Computed values

At the HSE06-D3(BJ) on r2SCAN+rVV10 geometries level, single N atom on free-standing 1L h-BN with a four-atom vacancy of one B plus its three first neighbours (remark: barely checked against measurements) shows a binding energy Eb at the lowest-energy site (with respect to the isolated atom, positive for binding) of 6.52 eV, an E_ads(½ N₂) at the deepest site of -1.65 eV and a ΔE vs a pristine-sheet adatom (deepest site) of -6.32 eV.

According to DD-r2SCAN, Fe replacing Hf in tetragonal HfSiO₄ [I4₁/amd] (total spin moment of 6 μB in the 0 charge state and 5 μB in the -1 charge state) (remark: the spin is unsure; such values missed their lab check) has an effective vibrational energy ħΩ of the charge 0 state along the 0/-1 configuration coordinate of 32 meV, an E(q = -1, Req of q = 0) − E(q = -1, Req of q = -1) of 1.55 eV, a Huang–Rhys factor in charge state -1, starting from the geometry of charge state 0 of 42, an effective vibrational energy ħΩ of the charge -1 state along the 0/-1 configuration coordinate of 32 meV and a spectral width of the emission at T = 0 K (e⁻ capture, initial q = 0) of 0.60 eV.